We ran DFT (r2SCAN) on hexagonal lanthanum iron boride La3Fe13B2 (space group P6/mmm) and found that its density of states at the Fermi energy is 0.61 per eV per atom. When cubic rubidium barium plutonium oxide Rb4BaPu3O12 (space group Im-3m) is calculated with r2SCAN shifted to the HSE06 gap, the static refractive index n(0) is 2.23, the high-frequency dielectric constant is 4.96, the index of refraction at 589 nm is 3.05, the photon energy at which the direct absorption coefficient reaches 1 μm⁻¹ is 2.14 eV, the calculated energy difference ΔE (absorption onset minus band gap) is 0.21 eV and the photon energy at which the direct absorption coefficient reaches 10 μm⁻¹ is 2.17 eV. When hexagonal lanthanum rhodium copper germanide La2RhCuGe2 (space group P-6m2) is calculated with DFT (r2SCAN), the ħω_p (intraband, unscreened) is 3.75 eV, the lowest of the three principal unscreened plasma energies is 1.92 eV, the lowest plasmon energy ħω_pl is 13.00 eV, the plasmonic figure of merit −ε′/ε″ at 633 nm is 0.33, the solar absorptivity of the opaque material is 44 % and the fraction of daylight transmitted by a 10-nm-thick film is 42 %. We ran DFT (r2SCAN) on Y5Rh2Au2 (space group Cmce) and found that its interband imaginary permittivity ε″ at 0.5 eV is 64, its interband imaginary permittivity ε″ at 0.75 eV is 44, its interband imaginary permittivity ε″ at 1 eV is 37, its interband imaginary permittivity ε″ at 1.25 eV is 30, its interband imaginary permittivity ε″ at 1.5 eV is 24 and its interband imaginary permittivity ε″ at 2 eV is 18. We ran DFT (r2SCAN) on Y2NiIr3Si4 (space group P-4m2) and found that its magnetisation μ_0M is 0.035 T and its P(E_F) is 7 %. When trigonal niobium manganese gallium carbide NbMn3Ga2C2 (space group P3m1) is calculated with DFT (r2SCAN), the atomic volume is 12.3 Å^3/atom. We ran DFT (r2SCAN) on tetragonal Mg-Pd-Sn compound Mg5Pd4Sn (space group P4/mmm) and found that its absorption cross section per unit volume of a small sphere in water from 400 to 700 nm is 23 μm²/μm³ and its absorption cross section per unit volume of a small sphere in water from 700 to 1350 nm is 2.4 μm²/μm³. When orthorhombic Ta-Nb-Ru compound TaNb5Ru6 (space group Immm) is calculated with DFT (r2SCAN), the partial DOS of Ta 5d states at E_F per eV and Ta atom is 0.27, the partial DOS of Nb 4d states at E_F per eV and Nb atom is 0.63 and the partial DOS of Ru 4d states at E_F per eV and Ru atom is 0.51. We ran DFT (r2SCAN) on the 119Sn Mössbauer parameters of rhombohedral Sc-Co-Ru-Sn compound Sc4CoRu2Sn (space group R-3m) and found that its Sn isomer shift δ (vs. CaSnO3 or SnO2) is 1.70 mm/s, its quadrupole splitting ΔE_Q of Sn is 0.07 mm/s, its zz component of the Sn electric-field-gradient tensor in its principal axis system is -0.90 ×10²¹ V/m² and its Sn quadrupolar asymmetry parameter η_Q is 0.00. We ran r2SCAN+rVV10 on orthorhombic yttrium gallium telluride Y3GaTe6 (space group Cmc2_1) and found that its C11 is 93.6 GPa, its C12 is 28.3 GPa, its C13 is 27.2 GPa, its C22 is 78.6 GPa, its C23 is 20.7 GPa and its C33 is 86.3 GPa. We ran DFT (r2SCAN) on hexagonal Laves phase MgIr2 and found that its d_NN(Ir–Ir) is 2.50 angstrom and its shortest Mg–Ir bond length is 2.99 angstrom. We ran r2SCAN+rVV10 on monoclinic potassium lead zirconium telluride K2PbZrTe4 (space group P2/m) and found that its number of electrons in occupied 3p states per K atom is 6.0, its K 3p-band center vs. VBM (occupied states) is -14.35 eV, its number of electrons in occupied 6s states per Pb atom is 1.9, its Pb 6s-band center vs. VBM (occupied states) is -7.44 eV, its number of electrons in occupied 6p states per Pb atom is 1.8 and its number of electrons in occupied 4d states per Zr atom is 2.7.